Simulation summary

formula, symmetry, method, calculated VBM–CBM gap [eV]
tetragonal Na2La2SbCl5, I4/mmm, PBE0, 1.13
tetragonal CaCo2Ge2, I4/mmm, HISS, 0.00